Task: estimate the DFT-LDA result for Al4AsPSb2 (No. 115) (remark: without LO-TO splitting).
Answer: highest-frequency Γ mode without LO–TO splitting 403 cm-1

Q: What does PET-OMAD-S+D3(BJ) (machine-learned potential) give for SO3 (P21/c) (+3% biaxial strain in the (010) plane, other dimensions held) (remark: without LO-TO splitting)?
A: The highest-frequency Γ mode without LO–TO splitting is 1482 cm-1.